Crystal, Case, Theory, Remark, Shortest C–H bond [angstrom], Distance from C to its farthest bonded H neighbor [angstrom], C-C bond distance [angstrom], Bond length d(C-Zn) [angstrom], Height h above the top non-H atom of the adsorbate-free slab [angstrom]
hydroxylated (111) surface of bixbyite-type Y2O3 with a bridging OH coverage of 3.1 nm⁻², "C atom (in C2H5Zn; bonded to 2 H, C and Zn) of the adsorbed product of the step O-H* + ZnEt2 → O-ZnEt* + C2H6, coverage 0.52 per nm²", r²SCAN+rVV10, the product may have lower forms, 1.09, 1.10, 1.53, 1.95, 2.7